DFT results

We ran RPBE + transition-state theory with r2SCAN vibrations on the Si adatom on Si-terminated C49 HfSi2(021) (ideal cut) (remark: the same calculation in r2SCAN missed its lab check on pure metals' adatoms; another, rearranged cut of this plane is lower; this ideal face wouldn't be stable in equilibrium) and found that its log10 of the defect's own diffusion coefficient in cm²/s at 300 °C (along [100]) is -4.8.
When silicon at an interstitial site (Si_i) in gallium monoarsenide (net charge +2 e) is calculated with PBEsol (partly with r2SCAN force constants) + T-matrix (remark: not checked against measurements; the defect's scattering is probably a little low; a weak resonance can come from the cell's size; from a small supercell, whose images affect the defect strongly), the resonant phonon-scattering frequency is 3.6 THz.
When the elementary step CH3CH2CH2CH* → CH3CH2CH2C* + H* over the silicon-terminated (021) facet of C49-phase TiSi2 (axis convention a < c < b) is calculated with rev-vdW-DF2 (remark: this method missed its lab check), the activation barrier from the adsorbed reactant is 0.65 eV.
When the polar Pca2₁ phase of ZrO2 with 3.12 cat.% Al and 3.12 cat.% Ta (fully relaxed, one Zr30AlTaO64 special quasirandom structure (SQS), single-domain, x_1 along the long axis and x_3 along P, with P referenced to fluorite) is calculated with r2SCAN+rVV10 (remark: not checked against measurements), the elastic constant C44 is 84 GPa, the elastic constant C55 is 84 GPa and the elastic constant C66 is 119 GPa.
We ran LAK on r2SCAN geometries on a Ga atom (neighbours O at 1.87, 1.92, 1.94, 1.95 and 2.02 Å; nearest metal Zn at 2.99 Å; 2.47 Å from the defect) at interstitial H (charge +1; as a hydroxyl; nearest metals Ga at 2.5 Å, Zn at 2.5 Å, Zn at 2.6 Å, Zn at 2.7 Å and In at 2.8 Å) in amorphous indium gallium zinc oxide with an atomic ratio of In:Ga:Zn = 1:1:4 (remark: such values missed their lab check; a learned potential made the glass; the sign means little, as η is near 1) and found that its quadrupole coupling C_Q of ⁷¹Ga is 23.0 MHz and its field-gradient asymmetry η is 0.95.
When a neutral Ge atom on Si's site in Si(001) surface with a 2×1 surface unit cell and Br termination (2.36 nm² slab cell) is calculated with HSE06-D3(BJ)//r2SCAN+rVV10 (remark: r2SCAN+rVV10 missed its lab check), the segregation energy from the ninth atomic layer to the top atomic layer (negative if favourable) is 0.19 eV, the segregation energy from the ninth atomic layer to the second atomic layer (negative if favourable) is -0.03 eV, the segregation energy from the ninth atomic layer to the third atomic layer (between the dimer rows) (negative if favourable) is -0.03 eV, the segregation energy from the ninth atomic layer to the third atomic layer (under a dimer row) (negative if favourable) is 0.03 eV, the segregation energy from the ninth atomic layer to the fourth atomic layer (between the dimer rows) (negative if favourable) is -0.03 eV and the segregation energy from the ninth atomic layer to the fourth atomic layer (under a dimer row) (negative if favourable) is 0.04 eV.
We ran r2SCAN on a beryllium atom occupying an aluminum lattice site (BeAl) in aluminium arsenide (charge -1, Td symmetry, atom: the defect's Be, with 4 As as neighbours) and found that its on-site force constant (stiffest axis, with all other atoms held) is 6.26 eV/Å², its on-site force constant (middle axis, with all other atoms held) is 6.25 eV/Å² and its on-site force constant (softest axis, with all other atoms held) is 6.25 eV/Å².
We ran PBEsol on t-Hf0.5Zr0.5O2:Y (P42/nmc) with 6.25% Y on the cation sublattice and 1.56% charge-compensating V_O on the O sublattice (coherent with the (001) plane of the polar phase at -2% biaxial strain, in its own most stable orientation, one SQS supercell (Hf15Zr15Y2O63)) (remark: the same calculation in r2SCAN+rVV10 missed its lab check) and found that its mean static permittivity (at fixed strain) is 38.5, its static permittivity normal to the film (at fixed strain, with its fourfold axis in the film's plane) is 47.3, its lowest principal static permittivity (at fixed strain) is 22.2, its middle principal static permittivity (at fixed strain) is 44.3 and its highest principal static permittivity (at fixed strain) is 49.1.